When the reaction Sc(TMEDA)* + 3 F* → Sc vacancy + ScF3(TMEDA)(g) (TMEDA = tetramethylethylenediamine) at a top Sc atom (originally bonded to 6 F) on ScF3(100) at its sixfold site (1.62 nm² cell) is calculated with ωB97M-V//r2SCAN+rVV10 (remark: not checked against measurements; includes a rearrangement of the surface; the vacancy's form may be peculiar to r2SCAN+rVV10), the desorption energy (E_des) of the etch product is 4.91 eV.
When the reaction Cr(hfac)2* + F* → Cr vacancy + CrF(hfac)2(g) at a top Cr atom (originally bonded to 5 F) on CrF3(01-12), fivefold site (cell area 1.27 nm²) is calculated with RPBE//r2SCAN+rVV10 (remark: not checked against measurements; a state may be metastable; includes a rearrangement of the surface), the desorption energy (E_des) of the etch product is 0.42 eV.
We ran r2SCAN+rVV10 on the reaction Zn(PMe3)2* + 2 F* → ZnF2(PMe3)2(g) at the added Zn atom (originally bonded to 5 F) on ZnF2(110) with one added ZnF2 unit (1.65 nm² cell) (remark: not checked against measurements; a state may be metastable) and found that its desorption energy (E_des) of the etch product is 3.55 eV.
We ran rev-vdW-DF2//r2SCAN+rVV10 on the reaction Hf(NH2)3* + Cl* → Hf vacancy + HfCl(NH2)3(g) at a top Hf atom (originally bonded to 4 O and 3 Cl) on m-HfO2(-111) chlorinated to 9.2 Cl per nm² (cell area 1.31 nm²) (remark: not checked against measurements; includes the strain of a crowded layer; may include a rearrangement of the surface) and found that its desorption energy (E_des) of the etch product is 3.34 eV.
We ran RPBE//r2SCAN+rVV10 on the reaction Mn(THF)2* + 2 Cl* → Mn vacancy + MnCl2(THF)2(g) at a top Mn atom (originally bonded to 5 Cl) on MnCl2 (10-14) surface (cell area 1.58 nm²) (remark: not checked against measurements; a state may be metastable) and found that its desorption energy (E_des) of the etch product is -0.05 eV.
When the reaction Pb(py)* + 2 F* → Pb vacancy + PbF2(py)(g) (py = pyridine) at a top Pb atom (originally bonded to 7 F) on beta-PbF2 (111) (cell area 1.35 nm²) is calculated with HSE06-D3(BJ)//r2SCAN+rVV10 (remark: not checked against measurements; the vacancy's form may be peculiar to r2SCAN+rVV10), the desorption energy (E_des) of the etch product is 2.94 eV.
When the reaction Si(hfac)4* + 4 H* (on O) → Si vacancy holding 4 H + Si(hfac)4(g) at a top Si atom (originally bonded to 4 O) on amorphous SiO2 with 1.4 free OH per nm² (1.45 nm² cell) is calculated with r2SCAN+rVV10 (remark: not checked against measurements; a state may be metastable; another Si also takes a fifth neighbour, which the equation doesn't show; crowded by its periodic images; one patch of a glass that a learned potential made; the site is in a strained three-membered ring; the surface is metastable, as it has a lower form), the desorption energy (E_des) of the etch product is 1.73 eV.
When the reaction NiCl2(TMEDA)* → NiCl2(TMEDA)(g) (TMEDA = tetramethylethylenediamine) at the added Ni atom (originally bonded to 3 Ni) on Ni(111) + adatom (cell area 1.30 nm²) is calculated with RPBE//r2SCAN+rVV10 (remark: not checked against measurements; a state may be metastable), the desorption energy (E_des) of the etch product is 0.22 eV.
When the reaction Cu(CF3COO)* → Cu vacancy + Cu(CF3COO)(g) at a top Cu atom (originally bonded to 3 Cl) on CuCl (110) surface (cell area 1.60 nm²) is calculated with r2SCAN+rVV10 (remark: not checked against measurements; the whole slab distorted, so it may not be the real surface), the desorption energy (E_des) of the etch product is 3.19 eV.
We ran RPBE//r2SCAN+rVV10 on the reaction Cu(PMe3)* + Br* → Cu vacancy + CuBr(PMe3)(g) at a top Cu atom (originally bonded to 3 Br) on CuBr (110) surface (cell area 1.78 nm²) (remark: not checked against measurements; the whole slab distorted, so it may not be the real surface) and found that its desorption energy (E_des) of the etch product is 0.13 eV.
We ran HSE06-D3(BJ)//r2SCAN+rVV10 on the reaction Sn(CO)* + 4 F* → Sn vacancy + SnF4(CO)(g) at a top Sn atom (originally bonded to 6 F) on SnF4 (001) surface (cell area 1.65 nm²) (remark: not checked against measurements; a state may be metastable) and found that its desorption energy (E_des) of the etch product is 3.32 eV.
When the reaction Sn(C2H5)3* + F* → Sn vacancy + SnF(C2H5)3(g) at a top Sn atom (originally bonded to 5 O and 1 F) on fluorinated rutile SnO2(110), with 9.3 F per nm² (1.29 nm² cell) is calculated with r2SCAN+rVV10 (remark: not checked against measurements; a state may be metastable; sensitive to the slab's thickness), the desorption energy (E_des) of the etch product is 2.48 eV.
When the reaction Co(C2H5)2* → Co(C2H5)2(g) at the added Co atom (originally bonded to 4 Cl) on CoCl2(10-14) with one added CoCl2 unit (1.49 nm² cell) is calculated with RPBE//r2SCAN+rVV10 (remark: not checked against measurements; another spin state is close in energy; its electronic state is in doubt), the desorption energy (E_des) of the etch product is 0.81 eV.
When the reaction Al(CH3CN)* + 3 F* → AlF3(CH3CN)(g) at the added Al atom (originally bonded to 5 F) on α-AlF3(01-12) carrying one AlF3 adspecies (cell area 1.92 nm²) is calculated with HSE06-D3(BJ)//r2SCAN+rVV10 (remark: not checked against measurements; a state may be metastable), the desorption energy (E_des) of the etch product is 2.52 eV.
When the reaction Ni(acnac)2* → Ni vacancy + Ni(acnac)2(g) (acnac = 4-iminopent-2-en-2-olate) at a top Ni atom (originally bonded to 5 Cl) on NiCl2 (10-14) surface (cell area 1.44 nm²) is calculated with rev-vdW-DF2//r2SCAN+rVV10 (remark: not checked against measurements), the desorption energy (E_des) of the etch product is 1.30 eV.
We ran r2SCAN+rVV10 on the reaction Zr(CH3)2* + 2 F* → Zr vacancy + ZrF2(CH3)2(g) at a top Zr atom (originally bonded to 6 F; already out on the surface, 6.4 Å from its lattice site) on fluorinated m-ZrO2(-111) with 18.0 F/nm² (rebuilt surface, 1.33 nm² simulation cell) (remark: not checked against measurements; includes a rearrangement of the surface; the surface has many rebuilt forms, and lower ones may exist; the surface is metastable, as it has a lower form) and found that its desorption energy (E_des) of the etch product is 2.26 eV.